First-principles data

Crystal	Symmetry	Functional	Result
Ba1 Co1 La2 O12 Sr1 Te2	R3	HSE06	length of lattice vector a 5.687 Å; c lattice constant 27.38 Å; ρ 6.554 g/cm³; mean NN distance 2.059 Å
C12H16NiO2Se8	P-1	LDA+U	calculated E_gap 0.22 eV